Calculated properties

Crystal  Symmetry  Case  Theory  Remark  Result  measured
Cu4Co4YLaAs4  Pm  -  r2SCAN meta-GGA  -  net magnetic moment μ 0.39 μB/atom  -
aluminum tantalate (AlTaO4)  C2/m  -  r2SCAN meta-GGA  -  computed band gap 4.53 eV  -
WNbS3Se  C2/m  +1.5% isotropic strain within the (100) plane  GFN1-xTB (tight binding)  doubtful: the cells may differ in a second way, such as a distortion that only some of them made, so their differences needn't come from the stated change  volume per atom 17.4 Å^3/atom  -
cubic strontium hafnate  -  -  DFT-LDA  -  bulk modulus K 188 GPa  -
thallium(I) oxide (Tl2O)  -  nanosheet, strained +3% along both in-plane axes  DFT (PBE)  -  EA 3.47 eV  -
HgZnS2  P3m1  +2% uniaxial strain along [11-20]  Stillinger-Weber (force field)  -  E_strain 2.371 meV/atom; applied uniaxial stress (σ > 0 for tension) 1.702 GPa  -
Rb2MoCl6 (rubidium molybdenum chloride)  Fm-3m  -  PET-OMat-S (machine-learned potential)  -  lowest q = 0 optical phonon frequency ν_opt (minus sign if imaginary) 20.71 cm^-1  -
InGa3Al2N6 (indium gallium aluminum nitride)  P3m1  +0.75% isotropic strain within the (0001) plane  PET-OMAD-S (machine-learned potential)  -  E_strain 1.504 meV/atom; average of the two in-plane principal stresses (tension taken as positive) 2.710 GPa  -
Mo-Au compound MoAu7  Im-3m  -  DFT (PBE)  -  net magnetic moment μ 0.47 μB/atom  -
calcite-type iron borate  -  uniaxially strained by -0.8% along [0001]  DFT (PBEsol)  not the ground state  density of states within about 0.2 eV of the Fermi energy 0.760 states/eV per atom; spin polarisation near the Fermi level -40.66 %; maximum site-projected spin moment 3.835 Bohr magnetons; E_strain 0.336 meV/atom; applied uniaxial stress (σ > 0 for tension) -1.391 GPa  unstrained FeBO3 (R-3c): ordered moment = 4.7 μB (for Fe, 77 K)
SnHfS2Se2  P3m1  -  GW (G0W0@LDA)  -  computed minimum direct band gap 1.185 eV  -
C40 chromium disilicide  -  +2.4% uniaxial deformation along [0001], cell otherwise fixed  HSE06 hybrid DFT  -  computed minimum direct band gap 1.652 eV  unstrained CrSi2 (P6222): smallest direct gap = 0.67 eV (optical absorption)
ZnNb2Se6 (zinc niobium selenide)  P42/mnm  P = 2 GPa  DFT (PBE)  -  volume strain εV -2.724 %  -
ZrGeSi4N8  R3m  -  DFT (PBE)  -  a-axis lattice constant 5.736 Å; lattice parameter c 14.33 Å; volumetric mass density 4.738 g/cc; average distance from each atom to its closest neighbor 1.871 Å; shortest bond length from Si to its first coordination sphere 1.762 Å; longest Si–X distance (X = first-shell neighbor) 1.987 Å  -
Er2V12GaGe11 (erbium vanadium gallium germanide)  P-6m2  -  DFT (PBE)  -  a-axis lattice constant 5.236 Å; lattice parameter c 17.05 Å  -
B2 IrAl  -  lattice parameters set to AlCu values  DFT (PBE)  -  average distance from each atom to its closest neighbor 2.594 Å; mean distance between the iridium site and the 8 closest atoms 2.594 Å  -